First-principles data

OH-terminated amorphous SiO₂ (4.1 OH nm⁻²), surface O atom (bonded to Si, and to Si of the adsorbate; 0.4 Å below the adsorbate-free surface's top heavy atom) beside the adsorbed product of the step O-SiH(NMe2)2* → O-SiH2(NMe2)* + MeN=CH2 (earlier: SiH(NMe2)3 binds at O-H and loses NMe2 as HNMe2), coverage 0.69 × 10¹⁴ cm⁻²; PBEsol ΔSCF on r2SCAN+rVV10 geometries (remark: its lab check passed, but had no case like this; one small patch, and a learned potential made the glass; the surface is metastable, as it has a lower form; the product may have lower forms); O 1s XPS binding energy referred to the vacuum level of the surface before adsorption and calibrated to a single measured peak: 538.23 eV; oxygen 1s core-electron binding energy shift (ΔCEBE) from the same level in the substrate: 0.07 eV